Calculated properties

| formula | system | functional | remark | energy of the singlet relative to the triplet [kJ/mol] |
|---|---|---|---|---|
| gaseous IrHCl3I | - | PW6B95-D3(BJ)//ωB97X-D3(BJ) | the singlet is spin-contaminated, so the true gap may be twice this; strong spin-orbit coupling is left out | 5.0 |
| gaseous Mo(SiF2I)I3 | - | PW6B95-D3(BJ)//ωB97X-D3(BJ) | the singlet is spin-contaminated, so the true gap may be twice this | 43.2 |
| gaseous Mo(C2H5)2Cl2 | - | PW6B95-D3(BJ)//ωB97X-D3(BJ) | the singlet is spin-contaminated, so the true gap may be twice this | 33.9 |
| gaseous Mo(NH2O)(acac)2(OH) | acac: acetylacetonate | PBE0-D3(BJ)//ωB97X-D3(BJ) | the singlet is spin-contaminated, so the true gap may be twice this | 17.3 |